## cubic carborundum (F-43m, #216), in uniaxial strain normal to (100), lateral lattice held
r²SCAN results
remark: past the first instability in r2SCAN
true tensile stress (at 33% tensile strain): 94.7 GPa
true tensile stress (at 36% tensile strain): 95.6 GPa
true tensile stress (at 39% tensile strain): 94.0 GPa
true tensile stress (at 42% tensile strain): 90.3 GPa